Simulation summary

Compound, Space group, Case, Method, Remark, Result
CdTi2C MAX phase, -, r2SCAN structure, r²SCAN, -, "ρλ along the a axis at constant λ 10.4 ×10⁻¹⁶ Ω m²; ρ₀λ product along c (constant mean free path approximation) 57.3 ×10⁻¹⁶ Ω m²; ρλ (constant λ, from direction-averaged σ) 14.3 ×10⁻¹⁶ Ω m²"
aqueous [Fe(C4H5O4)(OH)(H2O)4]⁺ ion, -, "octahedral, sextet, ligand bound by 1 carboxyl O, protonated at carboxyl O; ligand, in any protonation state: succinate", B3LYP-D4/C-PCM with no outer waters, -, bond length r(O-H) at the H bearing the most positive charge 0.972 Å; zero point energy E_ZP 544.6 kJ mol⁻¹; coordination number of Fe 6
Br + Ir system (two neutral atoms in free space), -, "lowest electronic state found, relative to the separate atoms", scalar-relativistic PBE0, "not checked against measurements; lacks spin-orbit coupling, which matters here", E_int at R = 1.1 Å 133.7 eV; E_int at R = 1.2 Å 82.68 eV; E_int at R = 1.3 Å 50.82 eV; E_int at R = 1.4 Å 30.62 eV; E_int at R = 1.5 Å 17.70 eV; E_int at R = 1.6 Å 9.441 eV
MgCl2 (10-14) surface, -, "reaction Mg(py)* + 2 Cl* → Mg vacancy + MgCl2(py)(g) (py = pyridine) at a top Mg atom (originally bonded to 5 Cl), 1.56 nm² cell", HSE06-D3(BJ)//r²SCAN+rVV10, not checked against measurements, E_des(etch product) 3.24 eV
gas-phase reaction TaF4I → TaF3I + F, -, -, a collision-limit estimate on ωB97M(2)//PBE0-D3(BJ), not checked against measurements, upper bound on log10(k∞/s⁻¹) at 200 °C -44.4; upper bound on log10(k∞/s⁻¹) at 300 °C -33.5; upper bound on log10(k∞/s⁻¹) at 400 °C -25.9
"benzene adsorbed on hydroxylated monoclinic HfO2(-111), with 2.3 terminal OH and 2.3 bridging OH per nm²", -, "coverage 0.76 per nm², intact", r²SCAN+rVV10, -, "deformation energy of the substrate 0.09 eV; adsorbate preparation energy 0.01 eV; interaction energy (E_int) of the distorted fragments, adsorbate and surface -0.82 eV; E_ads,nl (nonlocal dispersion part of the adsorption energy) -0.41 eV"
"amorphous multicomponent oxide with In, Ga and Zn cations in a mole ratio of 2:1:1", -, "O atom (bonded to 2 In and 1 Ga; 3.42 Å from the defect) at an O vacancy (charge 0; the missing O was bonded to 3 In and 1 Zn; nearest metals Zn at 1.7 Å, In at 1.8 Å, In at 2.2 Å, In at 2.6 Å and Zn at 3.5 Å)", r²SCAN, such values missed their lab check; a learned potential made the glass, nuclear quadrupole coupling constant C_Q of ¹⁷O 4.98 MHz; η_Q 0.32
"vacancy-compensated Sr-doped Pca2₁ ZrO2, Sr on 3.12% of cation sites and vacancies on 1.56% of O sites", -, "(001) film at 0% biaxial strain, one quasi-random Zr31SrO63 cell", r²SCAN+rVV10, -, effective coordination number of Sr 6.3; mean bond distance of Sr to its bonded neighbours 2.443 Å; effective coordination number of Zr 6.6; mean bond distance of Zr to its bonded neighbours 2.143 Å; effective coordination number of O 3.3; mean bond distance of O to its bonded neighbours 2.144 Å
restructured surface of fluorine-containing amorphous SiO2 following uptake of 5.5 HF per nm², -, 1.45 nm² cell, HSE06//r²SCAN+rVV10, "a rebuilt layer, which a real surface needn't reach; one patch of a glass that a learned potential made", "change in the vacuum level from the unmodified surface, with potentials aligned deep in the slab -0.19 eV"
amorphous oxide of In and Ga in the atomic ratio 3:1, -, "O atom (bonded to 4 In; 3.21 Å from the defect) at an O vacancy (charge +2; the missing O was bonded to 4 In; nearest metals In at 2.4 Å, In at 2.5 Å, In at 2.6 Å, In at 3.1 Å and In at 3.2 Å)", r²SCAN, such values missed their lab check; a learned potential made the glass; includes a lasting rearrangement of the glass, nuclear quadrupole coupling constant C_Q of ¹⁷O 3.62 MHz; η_Q 0.47
free-standing puckered GeS ML with In at one Ge site, -, -, r²SCAN+rVV10, not checked against measurements, formation energy when neutral (from solid In and diamond-structure Ge) 0.07 eV
copper, Fm-3m, "Ti_Cu-H_i pair, 108-site supercell, 1.96 Å apart, sharing 4 host neighbours, H beside 5 Cu", r²SCAN, not checked against measurements, binding energy (positive for attraction) 0.111 eV
one Ag atom on free-standing monolayer 1H-WS2 with two neighbouring empty S columns, -, where it lands, r²SCAN+rVV10, this method missed its lab check, vertical distance from the sheet midplane 2.20 Å
N vacancy near the SiO2/Si3N4 interface, -, "6.2 Å into the amorphous Si3N4 from interface 2, at a site bonded to 3 Si", TASK, one site in one model; not converged with the cell's size; the same calculation in HSE06 missed its lab check, U_eff = E(q+1) + E(q−1) − 2E(q) at q = -3 1.14 eV
aqueous [Zr(NO2)(OH)3(H2O)2], -, "octahedral, singlet, ligand bound by 1 O; ligand, in any protonation state: nitrite", B3LYP-D4/C-PCM with 12 explicit outer waters, -, average Zr–O bond distance to the ligand 2.298 Å; average Zr–OH bond length 2.008 Å; mean Zr–O(H2O) bond length 2.273 Å; count of donated hydrogen bonds to outer-sphere water 7; number of HOH···solute hydrogen bonds from the outer waters 5
gas-phase ion-pair formation e⁻ + Mo(dmae) → Mo⁻ + dmae⁺ (rearranged) + e⁻, -, dmae: 2-dimethylaminoethoxo, B2GP-PLYP-D3(BJ)//ωB97X-D3(BJ), not checked against measurements, minimum energy thermochemically required for the reaction at 0 K 7.70 eV